TaN [P6̄m2], helium hopping between interstitial positions, direction of minimum diffusivity, lying in the (001) plane / RPBE + harmonic transition-state theory on rescaled r2SCAN geometries and vibrations (remark: not checked against measurements; most of the impurity would be trapped at vacancies, so a measured diffusivity would be lower) / log₁₀ D (D in m²/s) at 100 °C -38.3 / log₁₀ D (D in m²/s) at 400 °C -23.6 / log₁₀ D (D in m²/s) at 800 °C -16.8 / activation energy for diffusion from the Arrhenius slope at 400 °C 2.44 eV / log₁₀ of the diffusivity prefactor in m²/s at 400 °C -5.3